Simulation summary

| Formula | Space group | Theory | Calculated band-gap energy [eV] | experiment |
|---|---|---|---|---|
| CsFeO2 | Ima2 | HSE06 | 4.82 | - |
| Li2CdSiS4 | Pna21, No. 33 | HSEsol | 4.13 | Li2CdSiS4 (orthorhombic, Pmn21): band gap = 3.76 eV |
| Ni2Te3 | R-3m | r2SCAN+rVV10 | 0.00 | - |
| Rb-Na-Au-Bi compound Rb2NaAu3Bi2 | C2/m, No. 12 | HSE06 | 1.03 | - |
| CsKZrF6 | P3m1 | HSE06 | 9.17 | - |
| thallium bismuth telluride (TlBiTe2) | R-3m, No. 166 | HSEsol | 0.57 | - |
| rubidium strontium fluoride (RbSrF3) | Pm-3m, No. 221 | HSE06 | 7.80 | - |
| perovskite calcium zirconium sulfide | - | HSE06 | 2.02 | - |
| Cu2OsBr6 | R-3 | r2SCAN+rVV10 | 0.09 | - |
| YPdAl | Pnma | r2SCAN | 0.00 | - |
| MnThSe3 | Cmcm | HSE06 | 1.38 | - |
| Ba4NI5 | I222, No. 23 | r2SCAN+rVV10 | 2.33 | - |